When a F_{O}-Mg_{Zr} pair in monoclinic zirconium dioxide (q = 0, S = 1/2, 3-fold coordinated O site with a mean Zr–O distance of 2.09 Å, approximate C1 symmetry) is calculated with HSE (remark: this charge is never the stable one), the net spin on all the F atoms is 0.00 electrons, the net spin on all the Mg atoms is 0.00 electrons, the net spin on all the O atoms is 1.03 electrons and the net spin on all the Zr atoms is -0.03 electrons.
We ran DD-PBE0 on HSE06 geometries on Mn on Ga's site next to interstitial F in wurtzite GaN in P63mc (charge +1, spin 1, about Cs symmetry) (remark: may be spin-contaminated) and found that its net spin on all the F atoms is 0.00 electrons, its net spin on all the Ga atoms is 0.08 electrons, its net spin on all the Mn atoms is 2.53 electrons and its net spin on all the N atoms is -0.61 electrons.
When a F_{O}-La_{Hf} pair in ferroelectric orthorhombic hafnia (q = +1, S = 1/2, 3-fold coordinated O site with a mean Hf–O distance of 2.10 Å, approximate C1 symmetry) is calculated with r2SCAN on HSE06 geometries (remark: a lower, rearranged state exists; the electron may be partly the host's own), the net spin on all the F atoms is 0.00 electrons, the net spin on all the Hf atoms is -0.02 electrons, the net spin on all the La atoms is 0.03 electrons and the net spin on all the O atoms is 0.99 electrons.
We ran HSE on F on O's site next to Y on Hf's site in HfZrO4 in Pc (polar orthorhombic phase, Hf and Zr in alternate (001) planes, charge +1, spin 1/2, on the O site with 2 Hf and 1 Zr at a mean 2.11 Å, about C1 symmetry) (remark: a lower, rearranged state exists) and found that its net spin on all the F atoms is 0.00 electrons, its net spin on all the Hf atoms is -0.01 electrons, its net spin on all the O atoms is 1.04 electrons, its net spin on all the Y atoms is 0.00 electrons and its net spin on all the Zr atoms is -0.03 electrons.
We ran HSE on a F_{O}-Ge_{Y} pair in bixbyite yttria (q = -1, S = 1/2, 6-fold coordinated Y site with a mean O–Y distance of 2.28 Å, approximate C1 symmetry) and found that its net spin on all the F atoms is 0.00 electrons, its net spin on all the Ge atoms is 0.54 electrons, its net spin on all the O atoms is 0.29 electrons and its net spin on all the Y atoms is 0.17 electrons.